Calculated properties

MgBeGe2As4 in I-4 by SOGGA11 (remark: without LO-TO splitting) -> maximum zone-center phonon frequency (no LO-TO splitting) 489 cm^-1
Sc<sub>6</sub>SiGeC<sub>2</sub> in Fm-3m, #225, biaxially strained by -0.8% in the (001) plane by PBEsol -> lowest zone-centre optic mode frequency (negative when imaginary) 84.67 cm^-1
Ga2AgMo in P4/mmm by LDA -> density of states within about 0.2 eV of the Fermi energy 0.537 states/eV per atom
VNiIrPt in Pmmm, #47 by PET-OMat-S (machine-learned potential) -> enthalpy of formation -0.38 eV atom⁻¹
Sc<sub>2</sub>MnFeAu<sub>8</sub> in I4/mmm, #139 by LDA -> density of states within about 0.4 eV of the Fermi energy 0.582 states/eV per atom, spin polarization near the Fermi level -33.61 %, largest local magnetic moment (spin contribution) 3.758 μB
Ga2AsSb in P3m1 by r2SCAN -> lowest zone-centre optic mode frequency (negative when imaginary) 40.23 cm^-1
NbFePt<sub>2</sub> in P4/mmm, #123 by r2SCAN+rVV10 -> density of states within about 0.2 eV of the Fermi energy 0.812 states/eV per atom, average band velocity magnitude at E<sub>F</sub> 2.626 10⁵ m/s, spin polarization near the Fermi level -2.66 %, largest local magnetic moment (spin contribution) 2.503 μB
AgAu<sub>5</sub>In<sub>2</sub> in I4/mmm, #139 by r2SCAN -> average volume per atom 18.4 Å³ per atom
Sn<sub>5</sub>GeAs<sub>6</sub> in Cm, #8 by optB88-vdW -> average volume per atom 28.9 Å³ per atom
Cu<sub>2</sub>Sb in Fm-3m, #225 by BEEF-vdW -> density of states within about 0.2 eV of the Fermi energy 0.391 states/eV per atom, average band velocity magnitude at E<sub>F</sub> 8.724 10⁵ m/s
YSc<sub>2</sub>In<sub>2</sub>N<sub>5</sub> in R-3m, #166, biaxially strained by -2.25% in the (0001) plane by r2SCAN-L -> theoretical bandgap 1.35 eV
SrBi2O4 in R-3m, +4.5% uniaxial strain along [11-20] by r2SCAN+D3(BJ) (remark: doubtful: this method may have relaxed the cell to another structure than the given one; without LO-TO splitting) -> maximum zone-center phonon frequency (no LO-TO splitting) 700 cm^-1